DFT results

The reaction [C2H3O2]* + HfCpCl3 → Cl* + [C2H3O2]Hf(C5H5)Cl2* (HfCpCl3 = trichloro(cyclopentadienyl)hafnium) at a full inhibitor layer of acetic acid (bound by AcOH + OH* → C2H3O2* + H2O; 6.7 per nm²), less one molecule per cell, on amorphous HfO2 with 6.7 OH per nm² (1.19 nm² cell) was studied in optB88-vdW//r2SCAN+rVV10 (remark: not checked against measurements; one patch of a glass that a learned potential made; other bonds change too), where its reaction energy (from the separated reactants to the adsorbed products) equals -0.33 eV.